Computed values

- Ba2EuO4 (space group I4/mmm): r²SCAN Eu–O nearest-neighbor distance 2.19 angstrom, Ba–O nearest-neighbor distance 2.53 angstrom
- C15H12N2OS (space group P-1): r2SCAN+rVV10 H–N nearest-neighbor distance 1.02 angstrom, C–H nearest-neighbor distance 1.08 angstrom, C–O nearest-neighbor distance 1.22 angstrom, C–N nearest-neighbor distance 1.35 angstrom, first-neighbor distance r(C–C) 1.38 angstrom, C–S nearest-neighbor distance 1.68 angstrom
- ZrPdPt2 (space group P4/mmm): r²SCAN Pd–Pt nearest-neighbor distance 2.83 angstrom, Zr–Pt nearest-neighbor distance 2.83 angstrom
- Rb2SrPa2O7 (space group I4/mmm): r²SCAN Pa–O nearest-neighbor distance 2.03 angstrom, Rb–O nearest-neighbor distance 2.82 angstrom, Sr–O nearest-neighbor distance 2.88 angstrom
- Cu3Zn2Ga (space group Cmmm): r²SCAN Cu–Zn nearest-neighbor distance 2.53 angstrom, Cu–Ga nearest-neighbor distance 2.54 angstrom
- Nb2MoSe4S2 (space group R3m): r2SCAN+rVV10 Mo–S nearest-neighbor distance 2.45 angstrom, Nb–Se nearest-neighbor distance 2.58 angstrom
- Na(NH3)2Br (space group C2/c): r2SCAN+rVV10 N–H nearest-neighbor distance 1.01 angstrom, Na–N nearest-neighbor distance 2.42 angstrom, H–Br nearest-neighbor distance 2.66 angstrom
- Rb3Ac2PuO6 (space group C2/m): r²SCAN Pu–O nearest-neighbor distance 2.41 angstrom, Ac–O nearest-neighbor distance 2.54 angstrom, Rb–O nearest-neighbor distance 2.95 angstrom
- Ti4WRu5 (space group P4/mmm): r²SCAN Ti–Ru nearest-neighbor distance 2.63 angstrom, W–Ru nearest-neighbor distance 2.73 angstrom
- AcGaTiO5 (space group C2/c): r²SCAN Ga–O nearest-neighbor distance 1.84 angstrom, Ti–O nearest-neighbor distance 1.90 angstrom, Ac–O nearest-neighbor distance 2.52 angstrom
- C19H13NO (space group P-1): r2SCAN+rVV10 C–H nearest-neighbor distance 1.08 angstrom, C–O nearest-neighbor distance 1.24 angstrom, first-neighbor distance r(C–C) 1.38 angstrom, C–N nearest-neighbor distance 1.38 angstrom
- Gd2Ni2Al (space group Immm): r²SCAN Ni–Al nearest-neighbor distance 2.52 angstrom, Gd–Ni nearest-neighbor distance 2.89 angstrom
- Na2NpTi2S6 (space group C2/m): r²SCAN Ti–S nearest-neighbor distance 2.47 angstrom, Np–S nearest-neighbor distance 2.69 angstrom, Na–S nearest-neighbor distance 2.81 angstrom
- KCaCuH4 (space group P2_1/m): r²SCAN Cu–H nearest-neighbor distance 1.60 angstrom, Ca–H nearest-neighbor distance 2.37 angstrom, K–H nearest-neighbor distance 2.69 angstrom
- SrMgI4 (space group P2/m): r2SCAN+rVV10 Mg–I nearest-neighbor distance 2.97 angstrom, Sr–I nearest-neighbor distance 3.24 angstrom
- SrMg5In7 (space group Imm2): r²SCAN Mg–In nearest-neighbor distance 2.97 angstrom, first-neighbor distance r(In–In) 3.01 angstrom, first-neighbor distance r(Mg–Mg) 3.06 angstrom, Sr–In nearest-neighbor distance 3.46 angstrom